DFT results

[HSE06] monoclinic gallia, phosphorus at the oxygen position (P(O)), charge 0, spin 1/2, on the O site with 3 Ga at a mean 1.91 Å, about Cs symmetry, nucleus: O with 3 Ga at 1.85 to 1.95 Å, 2.83 Å from the atom with the most spin, mean of 2 alike (remark: this charge is never the stable one): ¹⁷O isotropic hyperfine coupling constant = -34.8 MHz, ¹⁷O anisotropic HFCC A_aniso (A∥ = A_iso + 2A_aniso) = -8.68 MHz, electric quadrupole interaction constant eQV_zz/h of O-17 = 5.29 MHz, EFG asymmetry (Vxx − Vyy)/Vzz = 0.43, ∫(ρ↑ − ρ↓) dV over the atom's Voronoi cell = 0.057 electrons, atomic s spin population ρs (PAW sphere) = 0.004 electrons
[PBEsol] wurtzite GaN with Si on 18.8% of the cation sites and compensating vacancies on 6.25% of the cation sites, stress-free, one quasi-random Ga36Si9N48 cell, single domain (remark: the same calculation in r2SCAN+rVV10 missed its lab check): piezoelectric charge coefficient (d33) = 3.0 pm/V, piezoelectric charge coefficient (d31) = -1.6 pm/V, piezoelectric charge coefficient (d15) = -3.3 pm/V, d33,f of a substrate-clamped film along the c axis = 2.28 pm/V
[ωB97M-V//r2SCAN+rVV10] amorphous SiO2 with 4.1 OH per nm², pentakis(dimethylamido)tantalum adsorbed on a full inhibitor layer of acetic acid (bound by AcOH + OH* → C2H3O2* + H2O; 3.4 per nm²), 1.45 nm² cell (remark: not checked against measurements; one patch of a glass that a learned potential made; the slab has a lower form): ΔE_ads for the molecularly adsorbed state (negative = stable) = -0.90 eV
[ωB97X-D3(BJ)] gas-phase proton-transfer reaction InF₃ + HI → InF₂I + HF: R_In–F (reacting bond in reactant 1) = 1.92 Å, In-F Mayer BO (reacting bond, reactant 1) = 0.91, Hirshfeld charge of In in the first reactant = 0.99 e, R_H–I (reacting bond in reactant 2) = 1.61 Å, Mayer bond index for the H-I bond that reacts in the second reactant = 0.99
[CCSD(T)//ωB97X-D3(BJ)] the gas-phase dissociation CH2FCHF → CH2F + CHF, parent molecule: 1,2-difluoroethyl radical (remark: not checked against measurements): ΔE_diss(0 K) = 3.69 eV
[r2SCAN + T-matrix and Boltzmann transport] alpha-gallium(III) nitride, sodium at the gallium position (Na(Ga)), charge state -2, free-carrier scattering neglected, defect concentration 1 × 10²⁰ cm⁻³, directionally averaged (remark: this method missed its lab check on dopants that give free carriers): lattice thermal conductivity at 300 K with defect scattering from the mass difference only = 173 W/m-K
[PBE0-D3(BJ)//ωB97X-D3(BJ)] gaseous BFCl2, name: dichlorofluoroborane (remark: not checked against measurements): AEA = 0.26 eV, vertical electron detachment energy of the anion = 1.81 eV
[PBEsol] MoSi2 in I4/mmm, randomly placed interstitial H atoms, 3.2 per 100 lattice sites: typical spacing from one hydrogen atom to the closest other hydrogen atom = 4.87 Å, typical nearest-neighbor distance from H to Mo = 1.84 Å, typical nearest-neighbor distance from H to Si = 1.80 Å, typical spacing from one molybdenum atom to the closest other molybdenum atom = 3.20 Å, typical nearest-neighbor distance from Mo to Si = 2.58 Å, typical spacing from one silicon atom to the closest other silicon atom = 2.57 Å
[rev-vdW-DF2//PBE0-D3(BJ)] gas-phase reaction WOI → WI + O (remark: not checked against measurements): enthalpy of reaction at 298 K = 776.0 kJ mol⁻¹
[r2SCAN-D4/SMD//B3LYP-D4 with no outer waters] aqueous equilibrium [MoOF5]⁻ + HF ⇌ [MoF6(OH)]⁻ (remark: not checked against measurements, and ωB97M-V/SMD's mean absolute error on binding constants is 8.1 log units): log_10 K (25 °C) = -14.7
[ωB97M-V//ωB97X-D3(BJ)] the gas-phase dissociative electron attachment e⁻ + GeMe(NH2) → Ge(NH2)⁻ + CH3 (remark: not checked against measurements): thermodynamic energy threshold E_thr at 0 K = 2.59 eV
[r2SCAN+rVV10] Rh adatom on a free-standing 1T-ZrS₂ monolayer containing a single top-layer S vacancy, adsorption from the upper side, relaxed (remark: this method missed its lab check): height above the mid-plane of the sheet = 1.77 Å